DFT results

Formula; Case; Functional; Remark; A_iso(¹⁷O) [MHz]; Principal ¹⁷O HFCC (smallest in magnitude) [MHz]; ¹⁷O HFC tensor principal value of intermediate magnitude [MHz]; Largest-magnitude principal value of the ¹⁷O hyperfine tensor [MHz]
amorphous InGaZnO4 (a-InGaZnO4); "O atom (neighbours Ga at 1.81 Å (which has 3 O), Zn at 2.01 Å (4 O), In at 2.11 Å (5 O); 4.11 Å from the defect) at an O vacancy holding one H (charge 0; as H on metal; the missing O was bonded to 1 Ga and 2 Zn; nearest metals Zn at 1.9 Å, Ga at 1.9 Å, Zn at 2.2 Å, Ga at 2.8 Å and Zn at 2.9 Å)"; r2SCAN; "not checked against measurements; a learned potential made the glass; the structure isn't a minimum in HSE06; this form is never the stable one in HSE06"; -39.1; -24.9; -25.3; -67.2